Calculated properties

Calculations on the reaction B-C + CH3OH → B-OCH3 + H-C of one molecule with one B-C bond in a-SiBCN (8 at.% H, Si28B24N54C8H10 supercell) (mean from a sample of 3 typical bonds) with rev-vdW-DF2 on r²SCAN+rVV10 geometries (remark: barely checked against measurements; the glass is a bond-switching model; this glass's gap and easiest reactions may be those of defects; probably about 0.2 eV too low, to judge by coupled cluster on molecules; many such bonds gave no path; at some sites it includes the molecule's move from another atom, where it may react more easily) yield a transition-state energy above the molecule's lowest state beside the bond of 2.70 eV.